tetragonal Mo5Cr4 in I4/mmm, neutral V_Cr, simulation box of 27 atoms by HSE06 (remark: doubtful) → density of states within about 0.4 eV of the Fermi level 0.537 states/eV per atom
trigonal Sc3RuGa3Ge2 in P31m by optB88-vdW → density of states within about 0.4 eV of the Fermi level 0.342 states/eV per atom
WZn6 in Fm-3m by r2SCAN+D3(BJ)-ATM (remark: doubtful) → density of states within about 0.4 eV of the Fermi level 0.474 states/eV per atom
Heusler NbRu2Al, Mg_Al, 1-in-8 replacement by PBEsol → density of states within about 0.4 eV of the Fermi level 0.273 states/eV per atom
ZrAuGa in Pnma by r2SCAN+D3(BJ)-ATM → density of states within about 0.4 eV of the Fermi level 0.345 states/eV per atom
NiZnGa in Pmmm, neutral Ni vacancy, 36-atom cell by HSEsol → density of states within about 0.4 eV of the Fermi level 0.285 states/eV per atom
orthorhombic Ca2LaCu4Si4 in Immm, neutral Cu_Si (3-fold site), simulation box of 33 atoms by r2SCAN+SOC → density of states within about 0.4 eV of the Fermi level 0.412 states/eV per atom
orthorhombic TaNb2Mo3 in Cmm2, vanadium dopant on a Ta site, 1-in-4 replacement by PBEsol → density of states within about 0.4 eV of the Fermi level 0.724 states/eV per atom
NbMnPt14 in P4/mmm, Pd substituting for Pt (site 1 of 5), 1 in 28 by PBEsol → density of states within about 0.4 eV of the Fermi level 1.022 states/eV per atom, spin polarisation near the Fermi level 9.38 %, net spin moment of the cell 8.348 μB, largest spin moment on one atom 3.718 μB
tetragonal ZrScCo4Al2 in P4/mmm by r²SCAN → density of states within about 0.4 eV of the Fermi level 0.428 states/eV per atom, spin polarisation near the Fermi level 18.41 %, shear modulus (Hill average) 75.77 GPa, Young's modulus (Hill average) 193.4 GPa, largest spin moment on one atom 0.881 μB, energy of mixing from ZrCo2Al and ScCo2Al in the Pm-3m structure -2.993 meV/atom
9R-barium ruthenium trioxide, Lu_Ru (site 1 of 2), 1-in-6 replacement by r²SCAN → density of states within about 0.4 eV of the Fermi level 0.589 states/eV per atom
cubic V2MoFe in Fm-3m, Mn_Fe, 1-in-8 replacement by r2SCAN+rVV10 → density of states within about 0.4 eV of the Fermi level 0.518 states/eV per atom
tetragonal FeNbGe2 in P4/nmm, vanadium dopant on a Nb site, 1-in-8 replacement by r2SCAN+rVV10 → density of states within about 0.4 eV of the Fermi level 0.360 states/eV per atom, spin polarisation near the Fermi level -31.51 %, net spin moment of the cell 24.23 μB, largest spin moment on one atom 2.868 μB
orthorhombic La2Rh3AuSb4 in C222 by r2SCAN+SOC → density of states within about 0.4 eV of the Fermi level 0.465 states/eV per atom
rhombohedral Y2CuSe in R-3m, neutral Cu_Y, simulation box of 28 atoms by MS1 → density of states within about 0.4 eV of the Fermi level 0.677 states/eV per atom
triclinic La6IrP2Se3 in P-1 by r2SCAN+SOC → density of states within about 0.4 eV of the Fermi level 0.522 states/eV per atom